Calculated properties

Formula  Case  Theory  Remark  Shortest bond length N-Ta [Å]  Longest bond length N-Ta [Å]  Bond length N-Hf (to the adsorbate) [Å]
clean c-TaN(100) with a distorted structure  surface N atom (bonded to 3 Ta, and to Hf of the adsorbate; 0.7 Å above the adsorbate-free surface's top heavy atom) beside intact adsorbed HfCp(NMe2)3, coverage 0.65 per nm²  r2SCAN+rVV10  the thin slab distorts; the surface is metastable, as it has a lower form; a bond of the surface opens  1.92  2.36  2.06